DFT results

compound	method	remark	free energy of adsorption with harmonic vibrational contributions at 200 °C and 10 Pa [eV]	free energy of adsorption with harmonic vibrational contributions at 300 °C and 10 Pa [eV]	free energy of adsorption with harmonic vibrational contributions at 400 °C and 10 Pa [eV]
N/Ti-terminated TiN(100) with adsorbed C2H6	optB88-vdW//rev-vdW-DF2	the same calculation in rev-vdW-DF2 missed its lab check on binding energies	0.66	0.86	1.05